compound  functional  remark  thermochemical reaction threshold ΔE(0 K) [eV]
gas-phase dissociative electron attachment e⁻ + SnMe2(NH2)2 → SnMe2(NH2) + NH2⁻  ωB97M-V//ωB97X-D3(BJ)  not checked against measurements  2.55
the gas-phase ion-pair formation e⁻ + Hf(vinyl)Cl3 → Hf(vinyl)Cl2⁺ + Cl⁻ + e⁻  r²SCAN-D4//ωB97X-D3(BJ)  not checked against measurements  8.61